Computed values

Formula & Space group & System & Method & Remark & ΔE$_{f}$ [eV] \\
\hline
cubic ordered CsCd$_{0.5}$Hg$_{0.5}$F$_{3}$ & Fm$\bar{3}$m & neutral $\mathrm{v_{Cs}}$, relative to the pure elements, supercell of 30 atoms & SevenNet-l3i5 (machine-learned potential) & - & 4.9 \\
monoclinic BiSb$_{3}$SeTe$_{5}$ & Cm & neutral $\mathrm{Se_{Sb}}$ (site 2 of 3), relative to the pure elements, supercell of 30 atoms & PBE+D3(BJ) & - & 1.3 \\
InAlSb2 & P3m1 & neutral In vacancy (site 1 of 3), 36-atom cell, from the pure elements & MACE-MPA-0 (machine-learned potential) & - & 1.2 \\
Hf3ZrO8 & Amm2 & neutral O vacancy (site 3 of 6), 24-atom cell, from the pure elements & r2SCAN & doubtful: it includes the strain energy of another functional's geometry & 6.4 \\
CuMnSb & I-4m2 & neutral Cu-on-Sb antisite, 24-atom cell, from the pure elements & PET-OMat-S (machine-learned potential) & doubtful & 0.9 \\
PtSeS & P3m1 & neutral Pt vacancy (next to 6 S), 36-atom cell, from the pure elements & MACE-MPA-0 (machine-learned potential) & doubtful: it includes the strain energy of another functional's geometry & 3.2 \\
SnGe4SeTe4 & Cm & neutral Te vacancy (site 1 of 4), 30-atom cell, from the pure elements & rev-vdW-DF2 & - & 2.5 \\
Al4TeSeS2 & P3m1 & neutral S-on-Te antisite, 72-atom cell, from the pure elements & PET-OMat-S+D3(BJ) (machine-learned potential) & - & -1.8 \\